Calculated properties

derived from G0W0 with the Bethe-Salpeter equation (from r²SCAN) predicts that ZrNCl (R-3m) has a calculated mismatch between the optical gap and 4.4 eV of 1.87 eV.